[GGA-PBEsol] MgLi2SiSe4 (I-42m, #121): Debye temperature (elastic) = 237.6 K
[GGA-PBEsol] CsTlLi2Br4 (I-42m, #121): Debye temperature (elastic) = 127.6 K
[r²SCAN] GaAlN2 (C2/m, #12): Debye temperature (elastic) = 681.4 K
[r²SCAN] Nb2ZrTaW4Si4 (Amm2, #38): Debye temperature (elastic) = 420.0 K
[GGA-PBEsol] Ba3Sr3Pb2SbGe3 (C2, #5): Debye temperature (elastic) = 191.2 K
[GGA-PBEsol] YWN3 (P2_1/m, #11): Debye temperature (elastic) = 330.8 K
[r²SCAN] TaWN2 (Imm2, #44): Debye temperature (elastic) = 569.4 K
[r²SCAN] Ge5Si3 (P-4m2, #115): Debye temperature (elastic) = 444.4 K
[r²SCAN] Cd4HgS4Te (Imm2, #44): Debye temperature (elastic) = 187.3 K
[GGA-PBEsol] Li3CrO3H3 (R3): Debye temperature (elastic) = 532.1 K
[r²SCAN] Yb2O2Se (P-3m1), at 3 GPa: Debye temperature (elastic) = 379.2 K
[r²SCAN] NaRhS2 (R3m, #160): Debye temperature (elastic) = 341.1 K
[GGA-PBEsol] Zr2FeIn3 (P6_3/mmc, #194) (remark: not the ground state): Debye temperature (elastic) = 332.1 K
[r²SCAN] Zn7CuO8 (P4/mmm): Debye temperature (elastic) = 497.4 K
[SevenNet-l3i5 (machine-learned potential)] Al2B4PAs5 (Cm, #8): Debye temperature (elastic) = 434.0 K
[r²SCAN] Nb3WCo2Si4 (C2, #5): Debye temperature (elastic) = 573.3 K
[PET-OMat-S (machine-learned potential)] Zr3CN2 (P6_3/mmc, #194): Debye temperature (elastic) = 640.0 K
[PET-OMAD-S (machine-learned potential)] In7P6Sb (Cm, #8): Debye temperature (elastic) = 266.3 K
[GGA-PBEsol] Ga3AlNP3 (Amm2, #38): Debye temperature (elastic) = 471.2 K
[r²SCAN] AgCu2Sn4 (C2/m, #12): Debye temperature (elastic) = 191.3 K
[PET-OMat-S (machine-learned potential)] CaNiSi2 (Cmmm, #65): Debye temperature (elastic) = 506.4 K
[r²SCAN] HfIr (P4/mmm, #123): Debye temperature (elastic) = 260.5 K
[GGA-PBEsol] TaW5Mo (Fmm2, #42): Debye temperature (elastic) = 370.1 K
[r²SCAN] Ir3Pt2Ni (C2/m, #12): Debye temperature (elastic) = 370.0 K
[r²SCAN] Al2PSb (P3m1, #156): Debye temperature (elastic) = 379.8 K
[vdW-DF2] KO2Cl (Cmcm, #63): Debye temperature (elastic) = 258.1 K
[GGA-PBEsol] MgYNO (Pca2_1, #29): Debye temperature (elastic) = 606.5 K
[GGA-PBEsol] Ni6Al5Sn (Cmmm, #65): Debye temperature (elastic) = 446.5 K
[r²SCAN] NbCrMo4 (Cmmm, #65): Debye temperature (elastic) = 456.7 K
[r²SCAN] ZrPtAu7 (Imm2, #44): Debye temperature (elastic) = 133.2 K
[HSE] SnPd2Cu (P4/mmm): Debye temperature (elastic) = 281.6 K
[GAM] Bi2CN2O2 (P6_3/mmc, #194): Debye temperature (elastic) = 239.6 K